wurtzite Al$_{0.67}$Sc$_{0.33}$N co-doped with Ca on 8.33% of cation sites and O on 8.33% of anion sites, stress-free, one quasi-random Al28Sc16Ca4N44O4 cell by r2SCAN+rVV10 (remark: this method missed its lab check) -> ε$_{∞}$,⊥ 4.94, ε$_{∞}$,∥ 5.09